Computed values

Q: What does r2SCAN give for AgBSe2 (Cc)?
A: The hole effective mass (harmonic mean over directions) is 0.744 m_e.

Q: What does HSE06 give for BeZnSi2Sb3P (P1)?
A: The hole effective mass (harmonic mean over directions) is 0.205 m_e and the formation energy referenced to the I-4 phases of BeZnSi2P4 and BeZnSi2Sb4 is 33.93 meV per atom.

Task: estimate the PBEsol result for BeCd2ZnTe4 (R3m).
Answer: hole effective mass (harmonic mean over directions) 0.213 m_e, G_Hill 19.14 GPa, E_VRH 50.43 GPa, second-order elastic constant C11 70.82 GPa and second-order elastic constant C12 30.91 GPa

Q: What does r2SCAN give for Cs2PbCl2At2 (I4/mmm)?
A: The hole effective mass (harmonic mean over directions) is 0.843 m_e.

Task: estimate the r²SCAN+D3(BJ) result for Ca3SbBr3 (Pm-3m).
Answer: hole effective mass (harmonic mean over directions) 0.362 m_e

Q: What does PBEsol give for NaPdO6Br (P312) (remark: doubtful: two programs disagree under PBEsol)?
A: The hole effective mass (harmonic mean over directions) is 5.736 m_e.

Task: estimate the rVV10 result for SbP3S2Se4 (Cm) (remark: doubtful: the gap is so narrow that the bands may be inverted).
Answer: hole effective mass (harmonic mean over directions) 0.486 m_e

Task: estimate the r2SCAN result for AuGaSnS4 (I-4).
Answer: hole effective mass (harmonic mean over directions) 0.431 m_e

Task: estimate the r2SCAN result for Cs2Li2SeTe (P4mm).
Answer: hole effective mass (harmonic mean over directions) 0.914 m_e

Q: What does r²SCAN+D3(BJ) give for Zr4Se3S5 (Cm)?
A: The hole effective mass (harmonic mean over directions) is 0.323 m_e, the maximum zone-centre vibrational frequency of the computational cell is 333.2 cm-1 and the formation energy referenced to the P63mc phases of ZrS2 and ZrSe2 is 2.731 meV per atom.

Task: estimate the mBEEF result for Ba2Ca2SbTe2Cl (I4/mmm).
Answer: hole effective mass (harmonic mean over directions) 0.415 m_e

Q: What does r2SCAN give for K2ThAu2Te4 (C2/m)?
A: The hole effective mass (harmonic mean over directions) is 0.317 m_e.

Task: estimate the LDA result for Ac4N2O2BrCl (Cm).
Answer: hole effective mass (harmonic mean over directions) 3.071 m_e

Q: What does rMGGAC give for CsRbGeBr4 (I4mm)?
A: The hole effective mass (harmonic mean over directions) is 0.193 m_e.

Task: estimate the HSE06 result for NaAu2AlF6 (R-3) (remark: doubtful).
Answer: hole effective mass (harmonic mean over directions) 4.415 m_e

Task: estimate the mTASK result for InAl2As2Sb (P3m1).
Answer: hole effective mass (harmonic mean over directions) 0.229 m_e